amorphous InGaZnO4, Ga atom (bonded to 4 O at 1.83 to 1.87 Å), defect-free, quenched sample 7 | LAK on r²SCAN geometries (remark: such values missed their lab check; a learned potential made the glass) | ⁷¹Ga quadrupole coupling C_Q (eQV_zz/h): -12.5 MHz